Relaxed structures from a DFT study of CH4 adsorbed on Si-terminated tetragonal WSi2(112) precovered with 4.8 CH3 per nm²

They can include metastable forms and reference structures, such as a clean host or a free molecule. Learned potentials proposed many of the starting structures, and made any amorphous part.

A slab (C7H22Si60W24), relaxed in rev-vdW-DF2 with the first 48 atoms held:
113
Lattice="12.8777 0 0 -3.2607 9.6582 0 0 0 25" pbc="T T F"
Si 3.079 3.092 6
Si 9.518 3.092 6
Si -0.154 6.311 6
Si 6.285 6.311 6
Si 3.051 9.531 6
Si 9.49 9.531 6
Si 5.51 2.3 6.67
Si 11.949 2.3 6.67
Si 2.276 5.519 6.67
Si 8.715 5.519 6.67
Si -0.957 8.739 6.67
Si 5.482 8.739 6.67
W 1.479 1.485 7.322
W 7.918 1.485 7.322
W 4.685 4.705 7.322
W 11.124 4.705 7.322
W 1.451 7.924 7.322
W 7.89 7.924 7.322
Si 3.887 0.671 7.973
Si 10.326 0.671 7.973
Si 0.654 3.89 7.973
Si 7.093 3.89 7.973
Si 3.86 7.109 7.973
Si 10.299 7.109 7.973
Si 3.085 3.098 8.643
Si 9.524 3.098 8.643
Si -0.148 6.317 8.643
Si 6.29 6.317 8.643
Si 3.057 9.537 8.643
Si 9.496 9.537 8.643
W 5.493 2.283 9.294
W 11.932 2.283 9.294
W 2.26 5.503 9.294
W 8.699 5.503 9.294
W -0.973 8.722 9.294
W 5.465 8.722 9.294
Si 1.462 1.468 9.946
Si 7.901 1.468 9.946
Si 4.668 4.688 9.946
Si 11.107 4.688 9.946
Si 1.435 7.907 9.946
Si 7.874 7.907 9.946
Si 3.893 0.676 10.616
Si 10.332 0.676 10.616
Si 0.66 3.896 10.616
Si 7.099 3.896 10.616
Si 3.866 7.115 10.616
Si 10.304 7.115 10.616
W 3.086 3.1 11.258
W 9.524 3.1 11.262
W -0.147 6.32 11.258
W 6.291 6.319 11.258
W 3.058 9.539 11.259
W 9.497 9.539 11.258
Si 5.51 2.3 11.889
Si 11.947 2.302 11.888
Si 2.276 5.521 11.887
Si 8.716 5.519 11.888
Si -0.957 8.74 11.887
Si 5.481 8.741 11.889
Si 1.453 1.462 12.792
Si 7.893 1.463 12.8
Si 4.659 4.681 12.789
Si 11.099 4.682 12.799
Si 1.426 7.902 12.794
Si 7.864 7.9 12.79
W 3.905 0.691 13.139
W 10.346 0.689 13.142
W 0.674 3.911 13.137
W 7.111 3.911 13.142
W 3.879 7.129 13.138
W 10.318 7.131 13.137
Si 3.044 3.06 13.869
Si 9.485 3.061 13.879
Si -0.188 6.279 13.87
Si 6.247 6.279 13.868
Si 3.016 9.499 13.872
Si 9.458 9.495 13.869
Si 12.015 2.329 14.507
Si 5.534 2.363 14.51
Si 2.321 5.566 14.508
Si 8.738 5.592 14.507
Si -0.914 8.787 14.508
Si 5.532 8.776 14.511
C 5.498 2.343 16.413
C 12.06 2.312 16.409
C 2.311 5.556 16.412
C 8.717 5.641 16.408
C 5.508 8.74 16.413
C -0.927 8.777 16.412
H 0.216 2.111 16.735
H 8.512 6.674 16.733
H 2.078 0.126 16.78
H 8.448 0.063 16.794
H 11.391 1.551 16.835
H 4.723 1.664 16.797
H 6.48 2.022 16.794
H -1.106 3.304 16.793
H 5.306 3.362 16.787
H 1.584 4.835 16.814
H 7.958 4.969 16.834
H 3.317 5.299 16.779
H 9.709 5.356 16.794
H 2.063 6.565 16.78
H 4.828 7.965 16.795
H -1.648 8.051 16.814
H 0.082 8.529 16.781
H 6.526 8.547 16.789
H 8.971 2.548 17.379
C 8.968 2.545 18.477
H 9.229 1.544 18.841
H 7.972 2.82 18.843
H 9.706 3.27 18.841

A slab (C7H22Si60W24), relaxed in rev-vdW-DF2 with the first 48 atoms held:
113
Lattice="12.8777 0 0 -3.2607 9.6582 0 0 0 25" pbc="T T F"
Si 3.079 3.092 6
Si 9.518 3.092 6
Si -0.154 6.311 6
Si 6.285 6.311 6
Si 3.051 9.531 6
Si 9.49 9.531 6
Si 5.51 2.3 6.67
Si 11.949 2.3 6.67
Si 2.276 5.519 6.67
Si 8.715 5.519 6.67
Si -0.957 8.739 6.67
Si 5.482 8.739 6.67
W 1.479 1.485 7.322
W 7.918 1.485 7.322
W 4.685 4.705 7.322
W 11.124 4.705 7.322
W 1.451 7.924 7.322
W 7.89 7.924 7.322
Si 3.887 0.671 7.973
Si 10.326 0.671 7.973
Si 0.654 3.89 7.973
Si 7.093 3.89 7.973
Si 3.86 7.109 7.973
Si 10.299 7.109 7.973
Si 3.085 3.098 8.643
Si 9.524 3.098 8.643
Si -0.148 6.317 8.643
Si 6.29 6.317 8.643
Si 3.057 9.537 8.643
Si 9.496 9.537 8.643
W 5.493 2.283 9.294
W 11.932 2.283 9.294
W 2.26 5.503 9.294
W 8.699 5.503 9.294
W -0.973 8.722 9.294
W 5.465 8.722 9.294
Si 1.462 1.468 9.946
Si 7.901 1.468 9.946
Si 4.668 4.688 9.946
Si 11.107 4.688 9.946
Si 1.435 7.907 9.946
Si 7.874 7.907 9.946
Si 3.893 0.676 10.616
Si 10.332 0.676 10.616
Si 0.66 3.896 10.616
Si 7.099 3.896 10.616
Si 3.866 7.115 10.616
Si 10.304 7.115 10.616
W 3.086 3.1 11.258
W 9.525 3.1 11.258
W -0.148 6.319 11.258
W 6.292 6.32 11.259
W 3.058 9.539 11.258
W 9.497 9.538 11.262
Si 5.509 2.301 11.887
Si 11.949 2.3 11.888
Si 2.276 5.521 11.887
Si 8.714 5.522 11.889
Si -0.959 8.741 11.888
Si 5.483 8.739 11.889
Si 1.454 1.462 12.799
Si 7.892 1.462 12.789
Si 4.66 4.682 12.794
Si 11.098 4.681 12.79
Si 1.425 7.901 12.792
Si 7.866 7.902 12.8
W 3.907 0.691 13.137
W 10.344 0.692 13.142
W 0.673 3.911 13.137
W 7.112 3.909 13.138
W 3.877 7.13 13.138
W 10.318 7.128 13.142
Si 3.045 3.059 13.87
Si 9.481 3.06 13.868
Si -0.187 6.276 13.869
Si 6.25 6.279 13.872
Si 3.016 9.499 13.869
Si 9.458 9.5 13.879
Si 5.554 2.346 14.508
Si 11.971 2.372 14.507
Si 2.319 5.567 14.508
Si 8.766 5.556 14.511
Si -0.891 8.768 14.507
Si 5.505 8.803 14.51
C 5.544 2.336 16.411
C 11.951 2.421 16.408
C 8.743 5.518 16.413
C 2.307 5.558 16.412
C -0.845 8.751 16.409
C 5.469 8.782 16.413
H -1.132 3.454 16.733
H 0.189 8.55 16.734
H 2.128 0.084 16.793
H 8.542 0.144 16.787
H 4.816 1.617 16.814
H 11.192 1.75 16.834
H 0.065 2.136 16.794
H 6.55 2.079 16.779
H 5.298 3.345 16.78
H 8.063 4.742 16.794
H 1.586 4.831 16.814
H 3.315 5.31 16.781
H 9.761 5.325 16.789
H 8.421 6.499 16.796
H 2.05 6.564 16.78
H -1.514 7.99 16.835
H 4.69 8.106 16.796
H 6.449 8.457 16.795
H 8.934 8.98 17.374
C 8.934 8.977 18.472
H 0.043 0.056 18.835
H 9.213 7.98 18.835
H 7.934 9.235 18.84

A slab (C7H22Si60W24), relaxed in rev-vdW-DF2 with the first 48 atoms held:
113
Lattice="12.8777 0 0 -3.2607 9.6582 0 0 0 25" pbc="T T F"
Si 3.079 3.092 6
Si 9.518 3.092 6
Si -0.154 6.311 6
Si 6.285 6.311 6
Si 3.051 9.531 6
Si 9.49 9.531 6
Si 5.51 2.3 6.67
Si 11.949 2.3 6.67
Si 2.276 5.519 6.67
Si 8.715 5.519 6.67
Si -0.957 8.739 6.67
Si 5.482 8.739 6.67
W 1.479 1.485 7.322
W 7.918 1.485 7.322
W 4.685 4.705 7.322
W 11.124 4.705 7.322
W 1.451 7.924 7.322
W 7.89 7.924 7.322
Si 3.887 0.671 7.973
Si 10.326 0.671 7.973
Si 0.654 3.89 7.973
Si 7.093 3.89 7.973
Si 3.86 7.109 7.973
Si 10.299 7.109 7.973
Si 3.085 3.098 8.643
Si 9.524 3.098 8.643
Si -0.148 6.317 8.643
Si 6.29 6.317 8.643
Si 3.057 9.537 8.643
Si 9.496 9.537 8.643
W 5.493 2.283 9.294
W 11.932 2.283 9.294
W 2.26 5.503 9.294
W 8.699 5.503 9.294
W -0.973 8.722 9.294
W 5.465 8.722 9.294
Si 1.462 1.468 9.946
Si 7.901 1.468 9.946
Si 4.668 4.688 9.946
Si 11.107 4.688 9.946
Si 1.435 7.907 9.946
Si 7.874 7.907 9.946
Si 3.893 0.676 10.616
Si 10.332 0.676 10.616
Si 0.66 3.896 10.616
Si 7.099 3.896 10.616
Si 3.866 7.115 10.616
Si 10.304 7.115 10.616
W 6.284 6.306 11.235
W 3.089 3.1 11.266
W 9.524 3.093 11.259
W -0.144 6.32 11.256
W 3.056 9.538 11.257
W 9.487 9.536 11.264
Si 5.514 2.307 11.904
Si 11.946 2.298 11.886
Si 2.288 5.51 11.898
Si 8.683 5.515 11.907
Si -0.952 8.741 11.884
Si 5.436 8.754 11.868
Si 7.945 7.881 12.648
Si 4.707 4.728 12.737
Si 1.453 1.457 12.828
Si 7.888 1.458 12.829
Si 11.094 4.676 12.779
Si 1.426 7.899 12.782
W 3.907 0.685 13.13
W 0.664 3.908 13.132
W 10.327 7.128 13.139
W 10.366 0.693 13.161
W 7.116 3.928 13.161
W 3.87 7.121 13.166
Si 9.495 3.049 13.863
Si 3.06 3.069 13.86
Si -0.198 6.275 13.855
Si 3.015 9.462 13.884
Si 9.471 9.482 13.876
Si 5.962 8.339 14.182
Si 5.636 2.231 14.529
Si 12.03 2.337 14.514
Si 8.837 5.502 14.509
Si 2.22 5.615 14.525
Si 6.033 5.934 14.495
Si -0.906 8.796 14.506
C 5.61 5.723 16.346
C 5.595 2.114 16.434
C 12.04 2.303 16.416
H 4.778 5.012 16.433
C 9.073 5.455 16.403
C 2.061 5.605 16.431
C -0.916 8.775 16.409
H 10.157 5.391 16.594
H 8.855 0.966 16.75
H 1.02 5.387 16.715
H 2.144 0.133 16.784
H 5.197 1.138 16.751
H 11.383 1.52 16.821
H 0.194 2.131 16.765
H 6.61 2.24 16.841
H 11.713 3.283 16.8
H 2.355 6.582 16.844
H 5.288 6.677 16.788
H -1.672 8.085 16.81
H 0.079 8.471 16.773
H 4.958 2.905 16.855
H 8.574 4.598 16.88
H 2.704 4.833 16.879
H 6.457 5.327 16.923
H 8.707 6.39 16.857
H 4.529 9.263 17.199
C 8.646 0.213 17.52
H 6.266 9.228 17.643
H 8.411 0.702 18.473
